Calculated properties

LC-ωPBE-D3(BJ)/SMD//B3LYP-D4 predicts that the splitting of the Ge-H bond of the SiGe model compound Ge(SiH$_3$)$_2$(OH)-H by the F⁻ anion in water (explicit solvation by 3 further H2O, 1 mol dm⁻³ etchant, by an associative mechanism) (remark: this method missed its lab check; ωB97M-V's barriers for Ge and SiGe are far above those from measured etch rates) has a Gibbs energy barrier at 25 °C (largest rise from the reactants or any minimum reached first) of 153.4 kJ/mol and a log10 of the Eyring rate per bond in s⁻¹ (25 °C, 1 mol/L of etchant) of -14.1.

RPBE//r2SCAN+rVV10 gives the reaction (O)2Al(OiPr)* + H2O → (O)2Al(OH)* + iPrOH (co-reactant's ligand exchange; following O-H* + AlMe2(OiPr) → O-AlMe(OiPr)* + CH4 and then O-H* + O-AlMe(OiPr)* → (O)2Al(OiPr)* + CH4; the grafted Al is bonded to one Al, two O and one OH of the surface) on hydroxyl-covered α-Al$_2$O$_3$(0001) surface bearing 15.3 bridging OH groups nm⁻² (1.37 nm² simulation cell) (remark: not checked against measurements) an adsorption energy before reaction (negative if bound) of -0.23 eV, a reaction energy (from the separated reactants to the separated products) of -0.19 eV, a reaction energy (from the separated reactants to the adsorbed products, before desorption) of 0.01 eV and a desorption energy of the gaseous product of -0.21 eV.

transition-state theory on optB88-vdW//r2SCAN+rVV10 predicts that the reaction C4H9S* + H* → BuSH at a full inhibitor layer of butanethiol (bound by BuSH + OH* → C4H9S* + H2O; 2.7 per nm²) on a-TiO$_2$ with an OH site density of 4.1 sites/nm² (1.46 nm² periodic slab model) (remark: r2SCAN+rVV10 missed its lab check on layers' densities and losses; a higher saddle may lie on the way; one patch of a glass that a learned potential made; the loss may only thin the layer; the reference surface relaxed to a lower form) has a log10 of the net rate per site in s⁻¹, ignoring competing reactions (150 °C) of 3.4, a log10 of the net rate per site in s⁻¹, ignoring competing reactions (250 °C) of 5.2, a log10 of the net rate per site in s⁻¹, ignoring competing reactions (350 °C) of 6.4 and a log10 of the net rate per site in s⁻¹, ignoring competing reactions (450 °C) of 7.3.

ωB97X-D3(BJ) predicts that gaseous Hf(OSiH2OSiH2OH)Cl3 has a dipole moment of 5.18 D.